Computed values

Crystal & Symmetry & System & Functional & Remark & ω$_{max}$(Γ) [cm-1] \\
\hline
Ti$_{2}$ZnIn & P4/mmm, no. 123 & - & r²SCAN & without LO-TO splitting & 285 \\
Mg$_{3}$Ca & Fm$\bar{3}$m, no. 225 & - & PET-OMAD-S (machine-learned potential) & without LO-TO splitting & 229 \\
BiAlF6 & R-3 & at 16 GPa & PBEsol+D3 & without LO-TO splitting & 667 \\
Cs3Rb5Se4 & Pm & on the lattice of Cs3Rb5Te4 & r²SCAN & without LO-TO splitting & 102 \\
RbF$_{2}$ & I4/mmm, no. 139 & [100] axis strained uniaxially by +3% & SevenNet-l3i5 (machine-learned potential) & without LO-TO splitting & 432 \\
NbMo3 & Fm-3m & - & PBEsol & without LO-TO splitting & 250 \\
ordered Sn$_{2.5}$Si$_{1.5}$Pb & R3m, no. 160 & with the lattice vectors of Sn$_{5}$Ge$_{2}$Si$_{3}$ & PBEsol & without LO-TO splitting & 376 \\
ordered NaLaS$_{0.5}$Se$_{1.5}$ & P3m1, no. 156 & - & r²SCAN & without LO-TO splitting & 245 \\
Hf$_{2}$TiPt$_{9}$ & P$\bar{3}$m1, no. 164 & - & PET-OMAD-S (machine-learned potential) & without LO-TO splitting & 208 \\
CsKHgF$_{6}$ & P3m1, no. 156 & - & r²SCAN & without LO-TO splitting & 455 \\
AuAg & R$\bar{3}$m, no. 166 & - & PET-OMAD-S (machine-learned potential) & without LO-TO splitting & 167 \\
ordered In$_{0.625}$Al$_{0.375}$P & Cm, no. 8 & - & GFN1-xTB (tight binding) & without LO-TO splitting & 404 \\